Computed values

Task: estimate the r2SCANh result for Ag2HgGeTe3S [Cm].
Answer: formation energy from the elements -0.2 eV/atom